Calculated properties

- rutile GeO₂ (P4₂/mnm), Mo_Ge, charge +1, spin 1/2, about D2h symmetry, nucleus: Mo with 6 O at 1.92 to 1.94 Å, part of the defect and with the most spin: PBEsol on HSE06 geometries (remark: not checked against measurements; the sign means little, as η is near 1) eQV_zz/h for ⁹⁵Mo -5.81 MHz